{"compound": "RuMoNbTi", "space_group": "#216", "method": "r²SCAN", "ρ_calc [g cm⁻³]": 9.007, "mean nearest-neighbour distance [angstrom]": 2.725, "cell parameter a [angstrom]": 6.292, "mean bond length between the Ru site and its 8 nearest neighbours [angstrom]": 2.725}
{"compound": "NiScAs", "space_group": "#216", "method": "LDA", "C44 [GPa]": 83.86, "Poisson's ratio (Hill)": 0.259, "polycrystalline longitudinal sound velocity [km/s]": 6.215, "S-wave velocity of the polycrystalline material [km/s]": 3.542, "θ_D from elastic constants [K]": 471.1}
{"compound": "V2ZrHfGe2", "space_group": "#107", "system": "on the lattice of HfZrNb2Ge2", "method": "HISS", "average DOS within approximately ±0.2 eV of the Fermi level [states/eV per atom]": 0.413}
{"compound": "Cr2Co", "space_group": "Fd-3m", "method": "HSE06", "average DOS within approximately ±0.2 eV of the Fermi level [states/eV per atom]": 0.479}